Computed values

* (10-11)-oriented Pd2Te3 surface (P-3m1, trigonal), outermost layer a half-occupied layer of Pd, subsurface Te, Te, Pd and Te: r2SCAN+rVV10 work function 4.9 eV
* BiRhS (P213, cubic), Br_S, in the growth regime where the defect forms most readily: r2SCAN with HSE06 band edges (remark: further charges may be stable) defect formation energy at mid-gap 0.83 eV
* (12-1)-oriented LaAs2 surface (P21/c, monoclinic), outermost layer La, subsurface LaAs3: r2SCAN+rVV10 mean tensile surface stress (τ11 + τ22)/2 0.9 N/m
* wurtzite-derived Mg2SbN3 (Cmc21, orthorhombic), V_Sb: r2SCAN with HSE06 band edges charge-state transition level (+3/+2) referenced to the VBM 0.35 eV, charge-state transition level (+3/+2) under the CBM 2.35 eV, charge-state transition level (+2/+1) referenced to the VBM 0.84 eV, charge-state transition level (+2/+1) under the CBM 1.87 eV, charge-state transition level (+1/-1) referenced to the VBM 2.25 eV, charge-state transition level (+1/-1) under the CBM 0.45 eV
* (20-1)-oriented BaGaN surface (C2/m, monoclinic), outermost layer a half-occupied layer of Ba, subsurface Ga and, on the other side, outermost layer a half-occupied layer of Ba, subsurface Ba: r2SCAN meta-GGA surface energy γ̄ (mean of top and bottom surfaces) 0.89 J/m2, mean direction-averaged surface stress (tensile positive) 0.1 N/m
* PtSe0.743S1.257 (P-3m1), random alloy: r2SCAN+rVV10 enthalpy of formation -0.4 eV atom⁻¹
* Au(SeO3)Cl (P-1, triclinic), S_O, 2i position, fractional coordinates 0.09, 0.0, 0.68: r2SCAN+rVV10 with HSE06 band edges zero-phonon line for electron capture in charge state +1 2.18 eV, lattice reorganization energy λ (e⁻ capture, initial q = +1) 0.66 eV, mean phonon energy ħω for electron capture at q = +1 35 meV, classical nonradiative multiphonon (NMP) barrier for electron capture in charge state +1 0.88 eV, PL peak position for radiative electron capture by the +1 charge state 1.52 eV, emission linewidth at 300 K for electron capture by the +1 charge state 0.46 eV
* GaAl2N3 (Cm), Mg on Al's site, site 2a at 0.39 0 0.28: r2SCAN with HSE06 band edges (remark: further charges may be stable) number of unpaired electrons per defect of charge 0 1, number of unpaired electrons per defect of charge -1 0.00
* Tm4O4(BO3)Cl (P21/c), O vacancy, site 4e at 0.08 0.62 0.59: r2SCAN with HSE06 band edges (remark: further charges may be stable) full width at half maximum of the emission band at 300 K for hole capture at charge +1 0.71 eV
* (001)-oriented X2-Lu2SiO5 surface, outermost layer Lu, subsurface O: r2SCAN meta-GGA energy of occupied surface states above the valence band maximum 0.31 eV, empty surface state depth below EC 1.11 eV, mean tensile surface stress (τ11 + τ22)/2 0.5 N/m
* B2SeS2 (I41md), (110) surface, ending in BS over Se: r2SCAN meta-GGA surface energy per unit area 0.3 J/m2
* InSbSe2 (R-3m, rhombohedral), neutral V_In, μ_In at the In-rich limit: r2SCAN+rVV10 defect formation energy 0.3 eV
* La3AlO6 (Cmc21, orthorhombic), Fe_Al: HSE06 hybrid DFT charge-state transition level (-1/-2) referenced to the VBM 5.08 eV, charge-state transition level (-1/-2) under the CBM 0.72 eV
* (010)-oriented Mg2CdS3 surface (Fdd2, orthorhombic), outermost layer MgCdS2, subsurface S: r2SCAN meta-GGA energy of occupied surface states above the valence band maximum 0.11 eV, mean tensile surface stress (τ11 + τ22)/2 0.0 N/m
* (001)-oriented BaAlGeF surface (P4/nmm, tetragonal), outermost layer a half-occupied layer of Ba, subsurface 2 F and, on the other side, outermost layer a half-occupied layer of Ba, subsurface Ge: r2SCAN meta-GGA surface energy γ̄ (mean of top and bottom surfaces) 0.83 J/m2, mean direction-averaged surface stress (tensile positive) 0.1 N/m
* orthorhombic perovskite BaTiO3, neutral V_O, in the oxygen-rich limit, 4e position at fractional coordinates 0.5, 0.24, 0.27: r2SCAN meta-GGA formation energy without structural relaxation 6.46 eV
* 27R-SiC, As_Si, under growth conditions most conducive to the defect, on the 3a site at (0, 0, 0.3): r2SCAN with HSE06 band edges defect formation energy at mid-gap 1.58 eV
* zinc-blende BN, In_i migration, 3+ charge state: RPA+ on r2SCAN's orbitals (remark: In r2SCAN a form with the displaced host atom further from the guest, or the host further rearranged, lies up to 0.3 eV below the lowest compact form; this method missed its lab check) migration energy for three-dimensional diffusion 4.88 eV
* AgIn2AsS2 (I-4m2, tetragonal), H_i, in the growth regime where the defect forms most readily: r2SCAN+rVV10 with HSE06 band edges defect formation energy at mid-gap 0.91 eV
* Mg4ZrN4 (P-1), S on N's site, site 2i at 0.35 0.34 0.49: r2SCAN with HSE06 band edges charge-state transition level (+1/0) referenced to the VBM 2.38 eV, charge-state transition level (+1/0) under the CBM 0.03 eV
* (101)-oriented MgNi2O3 surface (Immm, orthorhombic), outermost layer NiO, subsurface MgO, from the bulk band edges: HSE06 hybrid DFT EA 1.2 eV
* (0001)-oriented Sc2AsSe surface (R-3m, rhombohedral), outermost layer a half-occupied layer of Se, subsurface Sc: r2SCAN meta-GGA work function 4.4 eV
* Gd0.375Ca0.625TiO3 (Pnma, orthorhombic), random-alloy phase: r2SCAN+U average first-neighbour Gd–O interatomic distance 2.46 Å, average first-neighbour Ca–O interatomic distance 2.51 Å
* (011)-oriented δ-SrSiO3 surface, outermost layer O, subsurface Sr, from the bulk band edges: HSE06 hybrid DFT ionization potential (IP) 7.3 eV